Task: estimate the r²SCAN result for Se on Si's site next to interstitial N in diamond cubic Si (Fd-3m) (charge +1) (remark: such values missed their lab check; one k-point can split like atoms by about 0.3 eV; the frozen core may make Si's shifts 10 to 20% too large).
Answer: ΔE_B(Si 2p) w.r.t. perfect bulk (initial-state approx., 1 atom, 1.1 Å from defect center) 0.52 eV, ΔE_B(Si 2p) w.r.t. perfect bulk (initial-state approx., 1 atom, 1.8 Å from defect center) 0.10 eV, initial-state contribution to the Si 2p XPS binding-energy shift from the pristine crystal, averaged over 2 atoms 2.9 Å from the defect centre 0.17 eV, initial-state contribution to the Si 2p XPS binding-energy shift from the pristine crystal, averaged over 2 atoms 3.4 Å from the defect centre 0.07 eV, initial-state contribution to the Si 2p XPS binding-energy shift from the pristine crystal, averaged over 2 atoms 3.5 Å from the defect centre 1.11 eV and ΔE_B(Si 2p) w.r.t. perfect bulk (initial-state approx., 1 atom, 4.0 Å from defect center) 0.23 eV